{"formula": "Hf₂Zr₂S₇Se", "sg": "P3m1, no. 156", "case": "neutral native Hf interstitial, cell size N_atoms = 48", "xc": "r²SCAN+D3(BJ)", "largest shift of a host atom [Å]": 0.137}
{"formula": "InGa6AsSb6", "sg": "P1", "case": "neutral As interstitial, 42-atom cell", "xc": "DFT (PBEsol)", "largest shift of a host atom [Å]": 1.487}